First-principles data

In4Al3GaS6Se2, 2D form by r²SCAN -> mixing energy relative to isostructural In2Ga2S3Se and In2Al2S3Se sheets 5.445 meV per atom